DFT results

crystal	symmetry	case	functional	remark	HSE06 electron DOS mass [m₀]
Ca7CdNb16O32	Cm	carriers: electrons	HSE06 with spin-orbit coupling where it matters, at 300 K	-	3.46
InV3O9	C2/c	-	HSE06 with spin-orbit coupling where it matters, at 300 K	-	5.14
14H-silicon carbide	-	-	HSE06 with spin-orbit coupling where it matters, at 300 K	-	1.15
Ga3N3OZn	P1	-	HSE06 with spin-orbit coupling where it matters, at 300 K	-	0.21
cubic PbZrO3	Pm-3m	-	HSE06 with spin-orbit coupling where it matters, at 300 K	-	0.68
BaMg2O3	Cmc2_1	-	HSE06 with spin-orbit coupling where it matters, at 300 K	-	0.38
Ba2GaInO5	Imma	-	HSE06 with spin-orbit coupling where it matters, at 300 K	-	0.29
PrTi6Sb7O24	P1	-	HSE06 with spin-orbit coupling where it matters, at 300 K	without spin-orbit coupling	2.66